First-principles data

ωB97M-V//ωB97X-D3(BJ) predicts that the gas-phase dissociation BrO2⁺ → BrO + O⁺ (remark: not checked against measurements; spin-contaminated) has a dissociation energy at 0 K of 5.16 eV. scalar-relativistic CCSD(T) predicts that an isolated Cr⁰–Se⁰ atom pair (lowest state found, E(AB) − E(A) − E(B)) (remark: not checked against measurements; less sure, as one determinant describes the pair poorly) has an interaction energy (2 Å apart) of -2.162 eV. DD-PBE0 on HSE06 geometries predicts that interstitial O in β-Si3N4 in P63/m (charge -1, spin 1/2, about Cs symmetry, nucleus: N with 3 Si at 1.74 to 1.75 Å, 2.5 Å from the atom with the most spin) (remark: this charge is never the stable one) has an isotropic ¹⁴N hyperfine coupling a of 6.16 MHz, an axial ¹⁴N hyperfine coupling b (A∥ = a + 2b) of 3.68 MHz, a quadrupole coupling eQVzz/h of ¹⁴N of -2.37 MHz and a net spin on the atom (in its Voronoi cell) of 0.060 electrons. harmonic transition-state theory on rev-vdW-DF2 predicts that the reaction CH2NH* → CHNH* + H* on Si-terminated ZrSi2(021) (axes c < a < b) (remark: this method missed its lab check on barriers) has a log10 of the forward rate constant in s⁻¹ (200 °C) of 5.3, a log10 of the forward rate constant in s⁻¹ (300 °C) of 6.7, a log10 of the forward rate constant in s⁻¹ (400 °C) of 7.7, a log10 of the backward rate constant in s⁻¹ (300 °C, per site at unit coverages) of 4.5 and a log10 of the reaction probability per collision from the gas (300 °C) of 0.0. ωB97M-V//r2SCAN+rVV10 gives HfCp(NMe2)3 adsorbed on 4H-SiC(0001), with one H on each top Si atom (1.02 intact molecules per nm²) (remark: not checked against measurements) an adsorption energy (negative if bound) of -0.78 eV. PBEsol gives GaN in P6$_3$mc, #186 (hexagonal wurtzite, shear plane (10$\bar{1}$1), shear direction [$\bar{1}$2$\bar{1}$0], cell otherwise free to deform) (remark: not checked against measurements) an engineering shear strain at the peak stress of 31.5 %. HSE06 predicts that an O vacancy holding one H (charge 0; as H on metal; the missing O was bonded to 1 Ga and 3 Zn; nearest metals Ga at 1.8 Å, Zn at 2.1 Å, Zn at 2.2 Å, Zn at 3.0 Å and Ga at 3.3 Å) in amorphous Ga-Zn-O with Ga:Zn = 1:2 (remark: not checked against measurements; a learned potential made the glass) has an energy relative to the mean of the two neighbouring charge states (positive if this form is never stable) of 0.81 eV. r2SCAN gives carbon at an interstitial site (C$_{i}$) in Si-I (charge +1, C2v symmetry, local vibrational mode: the 2nd highest of 2) a share of the mode's kinetic energy (on the defect's C) of 0.81, a share of the mode's kinetic energy (on a Si 1.85 Å from the defect's C, the higher in share of 2 such) of 0.09, a share of the mode's kinetic energy (on a Si 1.85 Å from the defect's C, the lower in share of 2 such) of 0.09 and an angle of the motion from a ⟨110⟩ direction (for the defect's C) of 4 degrees. HSE06 on r2SCAN geometries predicts that an O atom (bonded to 2 In and 1 Zn at 1.89 to 2.18 Å) in a-InGaZnO (In:Ga:Zn = 1:3:2) (quenched, defect-free, sample ID 1) (remark: such values missed their lab check; a learned potential made the glass) has a quadrupole coupling C_Q of ¹⁷O of -2.24 MHz. PBEsol gives B-doped wurtzite Al$_{0.67}$Sc$_{0.33}$N with B on 8.33% of cation sites ((0001) film, ε$_{xx}$ = ε$_{yy}$ = 0%, single SQS cell (Al$_{28}$Sc$_{16}$B$_4$N$_{48}$), lowest unconstrained switching pathway found, 48 f.u. switched) (remark: not checked against measurements) a switching barrier of 49.1 meV per formula unit. harmonic transition-state theory on RPBE//rev-vdW-DF2 predicts that the reaction CO* → C* + O* on N-terminated ε-TaN(10-11) has a log10 of the forward rate constant in s⁻¹ (200 °C) of 5.1, a log10 of the forward rate constant in s⁻¹ (300 °C) of 6.5, a log10 of the forward rate constant in s⁻¹ (400 °C) of 7.5, a log10 of the backward rate constant in s⁻¹ (300 °C, per site at unit coverages) of -6.1 and a log10 of the reaction probability per collision from the gas (300 °C) of -0.4. B2GP-PLYP-D3(BJ)//ωB97X-D3(BJ) gives the dissociative (e,2e) ionization of gas-phase CF$_3$SO$_3$H to OH⁺ and neutral CF$_3$SO$_2$ (parent molecule: trifluoromethanesulfonic acid) (remark: not checked against measurements) a thermochemical threshold energy at 0 K of 16.57 eV. LAK predicts that PbCuLa in P6$_3$/mmc, #194 (geometry optimized at the r²SCAN level) has a ballistic conductance per area (across the (0001) plane) of 0.0846 ×10¹⁵ S/m², a ballistic conductance per area (across the (10-10) plane) of 0.132 ×10¹⁵ S/m², a ballistic conductance per area (across the (11-20) plane) of 0.135 ×10¹⁵ S/m² and a ballistic conductance per area (across the (10-11) plane) of 0.129 ×10¹⁵ S/m². B2GP-PLYP-D3(BJ)//ωB97X-D3(BJ) predicts that the gas-phase dissociative ionization e⁻ + AsH2(SiMe3) → AsH(SiMe3)⁺ (rearranged) + H + 2 e⁻ (remark: not checked against measurements) has a thermochemical threshold energy at 0 K of 10.45 eV. rev-vdW-DF2 gives the reaction Si3H8* + Br* → SiH3SiH2SiH2* + HBr* on Si-terminated TiSi(210) (axes b < c < a) (remark: not checked against measurements; an adsorbate has partly split) a reaction energy (each species adsorbed separately) of 0.93 eV. r2SCAN-D4//ωB97X-D3(BJ) gives PbCl$_3$⁻ formation by electron attachment to gas-phase PbCl$_4$ with loss of a neutral chlorine atom (remark: not checked against measurements) a thermochemical threshold energy at 0 K of -2.21 eV. r2SCAN with a full core hole predicts that the mean spectrum of 32 random O atoms in amorphous Ga$_2$O$_3$ (non-defective, convolved with a 1 eV broadening function, energies calibrated using the peak observed for ZnO) (remark: such values missed their lab check; a learned potential made the glass) has an onset of the O K-edge absorption (where the cross-section reaches 0.25 Mb) of 532.84 eV, a centroid of the O K-edge absorption (over 528 to 548 eV) of 538.95 eV, a peak energy of the O K-edge absorption (1st of 2 peaks) of 534.5 eV and a peak energy of the O K-edge absorption (2nd of 2 peaks) of 538.5 eV. a mean-field microkinetic model on RPBE//rev-vdW-DF2 (worse than guessing on published processes) predicts that thermal ALD of WSi2 on Si-terminated tetragonal WSi2(112) from W((CH3)3CN)2(N(CH3)2)2, then SiHCl3, then H2 (doses: 10 Pa for 2 s then 100 Pa for 10 s then 100 Pa for 10 s, with 5 s purges) (remark: this model missed its lab check; growth from the precursor alone may be false; the model has no sink for the precursor's carbon, so any that stays limits growth; some by-products' volatility is assumed; saturation is unsure, as dense layers rebuild the surface; no growth of WSi2; that may be false, as this functional puts deposition too far uphill) has a net Si growth per cycle (400 °C) of 0.00 atoms/nm² and a net W growth per cycle (400 °C) of 0.00 atoms/nm². r2SCAN with spin–orbit coupling + Boltzmann transport with a constant relaxation time predicts that NbPS in Immm, #71 (r²SCAN geometry, a < b < c setting) (remark: the same calculation in r2SCAN missed its lab check on Hall coefficients for a constant mean free path; so anisotropic that a polycrystal's value can lie far from the mean) has an ordinary weak-field Hall coefficient at 295 K (negative if electron-like) (field along a) of 1.30 ×10⁻¹⁰ m³/C, an ordinary weak-field Hall coefficient at 295 K (negative if electron-like) (field along b) of -8.29 ×10⁻¹⁰ m³/C, an ordinary weak-field Hall coefficient at 295 K (negative if electron-like) (field along c) of -3.56 ×10⁻¹⁰ m³/C and an ordinary weak-field Hall coefficient at 295 K (negative if electron-like) (averaged over directions) of -3.52 ×10⁻¹⁰ m³/C. HSE06 (relaxed in HSE06) + transition-state theory with r2SCAN prefactors gives a-Ga-Zn-O (Ga:Zn = 2:1) containing an H_i defect (S6 (168-atom structural model)) (remark: a learned potential made the glass; the activation energy is too high, to judge by measurements; the highest saddle's energy is only estimated) an activation energy of the defect's diffusivity (charge +1, 100 to 400 °C) of 1.30 eV and a log10 of the diffusivity's Arrhenius prefactor in cm²/s (charge +1, 100 to 400 °C) of -1.1. binary-encounter-Bethe (BEB) theory on Hartree-Fock orbitals with an ωB97M-V threshold gives gaseous Fe(CO)3(CNMe) (name: tricarbonyl(methyl isocyanide)iron) (remark: not checked against measurements; Hartree-Fock's electronic state may differ from DFT's; a ground state's spin is unsure) a total electron-impact ionization cross section at 8 eV of 0.263 Å², a total electron-impact ionization cross section at 10 eV of 0.717 Å², a total electron-impact ionization cross section at 12 eV of 1.15 Å², a total electron-impact ionization cross section at 15 eV of 1.83 Å², a total electron-impact ionization cross section at 20 eV of 4.17 Å² and a total electron-impact ionization cross section at 30 eV of 9.16 Å². PBEsol on HSE06 geometries predicts that a vacancy of O next to a vacancy of Si in HfSiO4 in I41/amd (charge -3, spin 1/2, about Cs symmetry) has a net spin on all the Hf atoms of 0.64 electrons, a net spin on all the O atoms of 0.33 electrons and a net spin on all the Si atoms of 0.02 electrons. rev-vdW-DF2 predicts that a single Ni-for-Al substitution in the surface plane of CoAl(110) with mixed Al/Co termination (remark: this method missed its lab check on pure metals) has a substitution energy (Ni taken from ferromagnetic solid Ni, Al returned to solid Al) of 1.83 eV and a segregation energy (from the like site 4.1 Å deep, negative if this site is favored) of 0.05 eV. PBE0-D3(BJ) predicts that the gas-phase reaction Al(N(CH3)2)Br2 → AlBr2 + N(CH3)2 (remark: not checked against measurements) has a reaction enthalpy at 298 K of 361.0 kJ/mol and a reaction entropy at 298 K and 1 bar of 192 J/(mol K).